Computed values

P4/nmm ZrS(001) on P21/c NdS2(100) by r2SCAN+rVV10 → shortest distance across 2.92 Å, interface dipole -1.21 eV
Immm LiC(101) on Cm B4C(010) by r2SCAN+rVV10 → shortest distance across 1.54 Å
C2/m tantalum diantimonide (001) deposited on R-3 calcium hexafluoroplatinate (01-12) by r2SCAN+rVV10 → shortest distance across 1.94 Å, interface dipole -1.89 eV
P4/mmm CoPt (001) deposited on F-43m aluminum antimonide (100) by r2SCAN+rVV10 → shortest distance across 2.41 Å, interface dipole -0.00818 eV
Fm-3m rhodium (100) deposited on F-43m gallium antimonide (100) by r2SCAN+rVV10 → shortest distance across 2.43 Å, interface dipole 0.120 eV
Fm-3m gold (100) deposited on Fm-3m potassium bromide (100) by r2SCAN+rVV10 → shortest distance across 3.19 Å, interface dipole 1.40 eV
Imm2 copper germanium telluride (010) deposited on P63/m Ba4Ta2O9 (10-10) by r2SCAN+rVV10 → shortest distance across 1.94 Å, interface dipole 1.77 eV
P42/nmc zirconia (100) deposited on P6222 chromium disilicide (10-10) by r2SCAN+rVV10 → shortest distance across 1.73 Å